{"formula": "amorphous HfO2 with 6.7 OH per 100 Å² of surface", "case": "reaction O-H* + Hf(OtBu)4 → O-Hf(OtBu)3* + tBuOH (Hf(OtBu)4 = tetrakis(tert-butoxo)hafnium) at a full inhibitor layer of butanethiol (bound by BuSH + OH* → C4H9S* + H2O; 3.3 per nm²), A = 1.19 nm² per cell", "xc": "r2SCAN+rVV10", "remark": "not checked against measurements; a surface atom is drawn up, over an unknown barrier; an unconfirmed saddle; crowded by its periodic images; one patch of a glass that a learned potential made", "surface reaction barrier starting from the adsorbed state [eV]": 1.52}
{"formula": "amorphous indium gallium zinc oxide with an atomic ratio of In:Ga:Zn = 1:1:2", "case": "O atom (of a hydroxyl; neighbours Ga at 1.88 Å (which has 4 O), In at 2.15 Å (4 O); H at 0.966 Å; 0.97 Å from the defect) at interstitial H (charge -1; as a hydroxyl; nearest metals Ga at 2.4 Å, In at 2.6 Å, Zn at 2.9 Å, Ga at 3.1 Å and Ga at 3.3 Å)", "xc": "r2SCAN", "remark": "such values missed their lab check; a learned potential made the glass; metals trap two of the electrons, and in HSE06 such forms are almost never as stable as charge +1; includes a lasting rearrangement of the glass", "nuclear quadrupole coupling constant C_Q of ¹⁷O [MHz]": -7.00, "EFG asymmetry parameter η": 0.75}
{"formula": "W", "sg": "Im-3m", "case": "substitutional Os (W site) at the 1/2⟨111⟩ dislocation of screw character, 1/2⟨111⟩ dislocation, line along ⟨111⟩, one defect every 8.2 Å along the dislocation", "xc": "PBEsol", "remark": "the same calculation in r2SCAN missed its lab check", "binding energy to the dislocation (positive = attractive) [eV]": 0.66}
{"formula": "isolated neutral B–P atom pair", "case": "head-on impact, CM-frame energies, lowest electronic state obtained", "xc": "scalar-relativistic MP2", "remark": "not checked against measurements", "distance of closest approach at 1000 eV [Å]": 0.276}
{"formula": "SiF2 adsorbed on C54-TiSi2(111) with Si termination", "xc": "detailed balance with unit sticking on r2SCAN+rVV10//rev-vdW-DF2", "remark": "the same calculation in rev-vdW-DF2 missed its lab check on binding energies", "log10 of the desorption rate constant in s⁻¹ at 200 °C": -3.9, "log10 of the desorption rate constant in s⁻¹ at 300 °C": -0.4, "log10 of the desorption rate constant in s⁻¹ at 400 °C": 2.0}
{"formula": "gaseous BiI⁻", "case": "doublet, anion of: bismuth monoiodide", "xc": "ωB97M-V//ωB97X-D3(BJ)", "remark": "a ground state's spin is unsure", "quartet–doublet electronic energy gap (EQ − ED) [eV]": 0.17}
{"formula": "hydroxylated monoclinic ZrO2(-111), with 4.5 bridging OH per nm²", "case": "bis(ethylcyclopentadienyl)ruthenium adsorbed on a full inhibitor layer of butanethiol (bound by BuSH + OH* → C4H9S* + H2O; 3.0 per nm²), less one molecule per cell,, 1.33 nm² cell, gas at 10 Pa", "xc": "transition-state theory on ωB97M-V//r2SCAN+rVV10", "remark": "not checked against measurements; with estimated vibrations", "log₁₀ of the equilibrium fractional surface coverage of the undissociated molecule at 250 °C, reactions excluded": -3.2}
{"formula": "Zn-alloyed SrTiO3 perovskite with 1 Zn on the Sr sublattice per 4 formula units", "case": "stress-free, space group Pm, pseudocubic axes a ≤ b ≤ c, single domain at 0 K and fixed strain", "xc": "LDA", "remark": "the same calculation in r2SCAN+rVV10 missed its lab check; the cell is polar, so this may be a frozen ferroelectric's response; omits the quantum motion that keeps real SrTiO3 non-polar", "differential permittivity along b averaged over fields from −1 to +1 MV/cm": 80.5, "b-axis polarisation at 1 MV/cm relative to zero field [μC cm⁻²]": 7.04, "energy-storage density W at E = 1 MV/cm (E ∥ b) [J/cm³]": 3.38}
{"formula": "bixbyite In2O3", "case": "V_In defect, charge +2, spin 3/2, on the In site with 6 O at a mean 2.19 Å, about C2 symmetry, nucleus: O with 1 O at 1.31 Å and 1 In at 2.47 Å, 3.51 Å from the atom with the most spin, mean of 2 alike", "xc": "HSE06", "remark": "a lower, rearranged state exists; the state is in doubt; the ground state is unsure; the sign means little, as η is near 1", "¹⁷O quadrupolar coupling constant CQ [MHz]": -14.0, "EFG asymmetry parameter η": 0.98}
{"formula": "Cu on the Al sublattice at the metastable structure of the Σ5 (310)[001] symmetric tilt boundary in θ-CuAl2", "case": "substituting on the most compressed Al site, one antisite atom per 0.91 nm²", "xc": "r2SCAN", "remark": "not checked against measurements", "segregation energy E_seg (zero: solute substituting in bulk CuAl2, negative: bound) [eV]": -0.75}
{"formula": "anatase TiO2", "case": "Fe_Ti defect, charge +2, spin 2, about Cs symmetry, nucleus: O with 1 Fe at 1.90 Å and 2 Ti at 2.16 to 2.33 Å, 1.9 Å from the atom with the most spin", "xc": "HSE06", "remark": "a lower, rearranged state exists", "oxygen-17 hyperfine interaction tensor eigenvalue closest to zero [MHz]": 12.2, "intermediate-magnitude principal value of the ¹⁷O hyperfine tensor [MHz]": 16.5, "largest-magnitude principal value of the ¹⁷O hyperfine tensor [MHz]": -80.2, "core contribution to the ¹⁷O Fermi contact term [MHz]": 28.4}
{"formula": "the reaction cyclo[C(CH2CH3)(O)CHCCHCH]* → CH3CH2C(O)CHCCHCH* on Ir(211)", "xc": "rev-vdW-DF2", "dTS(C–C) of the breaking bond [Å]": 2.20, "absolute value of the transition-state imaginary frequency, frozen slab [cm-1]": 469, "net atomic Bader charges summed over the adsorbate in the transition state [e]": -0.64, "E_ZPE(TS) − E_ZPE(IS) [eV]": -0.08}
{"formula": "stepped H-covered Si(001)-(2×1) with SB steps of the rebonded type", "case": "reaction Si2H6(g) + H* → SiH3* + SiH4(g) (exchange with a surface group; the molecule's Si atom gives one of its own H atoms to the leaving group, and takes the surface's) at a surface Si atom that is rebonded to a step, A = 4.73 nm² per surface cell", "xc": "HSE06-D3(BJ)//r2SCAN+rVV10", "remark": "not checked against measurements", "barrier height referenced to the adsorbed state [eV]": 1.88, "ΔE‡ measured from the infinitely separated reactants [eV]": 1.31, "Ea,rev (from adsorbed products) [eV]": 1.98, "maximum uphill energy along the full pathway through desorption, from any state to any later one [eV]": 1.88}
{"formula": "tetragonal (P42/nmc) ZrO2 with La on 12.5% of the cation sites and compensating vacancies on 3.12% of the O sites, with the dopants clustered on neighbouring sites", "case": "stress-free, Zr28La4O62 cell", "xc": "HSE06 on r2SCAN+rVV10 geometries", "remark": "the same calculation in r2SCAN+rVV10 missed its lab check; the polar phase is strongly distorted; the tetragonal cell is distorted, and is tetragonal only on average", "total energy relative to the ferroelectric orthorhombic phase (Pca21) [meV per formula unit]": -31.8}
{"formula": "Si3N4 (amorphous)", "case": "reaction Si-N + HF → Si-F + H-N of one molecule with one Si-N bond, at one Si–N–Si linkage of 113°, 1.66 Å breaking bond selected for a low-energy final state, target Si bonded to 4 N, leaving N to 2 Si", "xc": "r2SCAN+rVV10", "remark": "this method missed its lab check on reaction energies; a learned potential made the glass; the molecule splits at another bond first; the attacked bond doesn't fully break", "ΔG of reaction at 25 °C, 1 bar per gas [eV]": -1.53, "ΔG of reaction at 400 °C, 1 bar per gas [eV]": -0.95, "ΔG of reaction at 900 °C, 1 bar per gas [eV]": -0.20}
{"formula": "Ag substituting for one Al atom at a depth of 5.3 Å in Al-terminated Al3Ta(110)", "xc": "BEEF-vdW on rescaled rev-vdW-DF2 geometries", "remark": "the same calculation in rev-vdW-DF2 missed its lab check on pure metals", "reaction energy ΔE for host + Ag(s) → Ag-substituted host + Al(s) [eV]": 1.17}
{"formula": "a-InGaZnO4", "case": "O atom (bonded to 1 Ga and 2 Zn; 3.16 Å from the defect) at an O vacancy (charge +2; the missing O was bonded to 1 In, 1 Ga and 1 Zn; nearest metals In at 1.7 Å, Zn at 2.1 Å, Zn at 3.0 Å, Ga at 3.1 Å and Ga at 3.4 Å)", "xc": "HSE06 on r2SCAN geometries", "remark": "such values missed their lab check; a learned potential made the glass; includes a lasting rearrangement of the glass", "nuclear quadrupole coupling constant C_Q of ¹⁷O [MHz]": 5.08}
{"formula": "wurtzite ZnO", "sg": "P63mc", "case": "C on O's site, charge 0, spin 1, about C1 symmetry, nucleus: O with 4 Zn at 1.97 to 2.00 Å, 3.18 Å from the atom with the most spin, mean of 2 alike", "xc": "r2SCAN on HSE06 geometries", "Voronoi spin population of the atom [electrons]": 0.046}
{"formula": "Mo(110)-supported W2 cluster", "case": "putative global minimum, unreacted with the surface", "xc": "PBEsol", "remark": "the same calculation in r2SCAN+rVV10 missed its lab check", "cluster binding energy per atom vs. separated adatoms on the surface (positive = bound) [eV]": 0.28, "reaction energy for cluster(N) → cluster(N−1) + isolated adatom, all adsorbed [eV]": 0.57, "E/atom above the bulk metal [eV]": 1.52, "mean adsorption energy per atom relative to free atoms (positive = exothermic) [eV]": 7.62}
{"formula": "surface reaction Al(CH3)2Cl_ads → Al(CH3)Cl_ads + CH3_ads over Cu(111)", "xc": "harmonic transition-state theory on rev-vdW-DF2", "remark": "this method missed its lab check on barriers", "lg(k_fwd/s⁻¹) at 200 °C": 7.8, "lg(k_fwd/s⁻¹) at 300 °C": 8.7, "lg(k_fwd/s⁻¹) at 400 °C": 9.3, "log10 of the reverse rate constant in s⁻¹ at 300 °C, per site at unit coverages": 10.9, "log10 of the reactive sticking coefficient at 300 °C": -0.2}
{"formula": "OH-terminated α-cristobalite SiO2(101), 4.9 single SiOH/nm²", "case": "reaction O-Ta(NMe2)4* + H → O-Ta(NMe2)3* + HNMe2 (ligand's removal by a hydrogen atom; following O-H* + Ta(NMe2)5 → O-Ta(NMe2)4* + HNMe2; the grafted Ta is bonded to one O of the surface), A = 1.63 nm² per surface cell", "xc": "r2SCAN+rVV10", "remark": "not checked against measurements", "reaction energy at the most stable site found, from separated reactants to separated products [eV]": -0.91}
{"formula": "the gas-phase dissociative electron attachment e⁻ + PhCN → Ph⁻ + CN", "case": "parent molecule: benzonitrile", "xc": "B2GP-PLYP-D3(BJ)//ωB97X-D3(BJ)", "remark": "not checked against measurements", "thermochemical reaction threshold ΔE(0 K) [eV]": 4.91}
{"formula": "a shorted capacitor of tetragonal (P4mm) BaTiO3 (001) between O-ended RuO2(110) electrodes", "case": "11 cation planes thick, ending in BaO, rutile RuO2 strained to fit the film, single domain", "xc": "r2SCAN+rVV10", "remark": "not checked against measurements", "bulk value of the average out-of-plane cation–anion polar shift [Å]": 0.14}
{"formula": "rock salt Ga0.75Sc0.25N with Gd on 2.08% of the cation sites", "case": "stress-free, one quasi-random Ga35Sc12GdN48 cell", "xc": "LDA", "remark": "the same calculation in r2SCAN+rVV10 missed its lab check", "relative energy with respect to the wurtzite phase [meV per formula unit]": 433.6}